Computed values

1. corundum-type Ga2O3, substitutional selenium impurity at the oxygen site (Se_O), with the pure elements as reservoirs: rev-vdW-DF2 with HSE06 band edges (remark: not checked against measurements) midgap formation energy 6.42 eV, q minimizing the formation energy E_f(q) at EF = Eg/2 above the VBM 0.00 e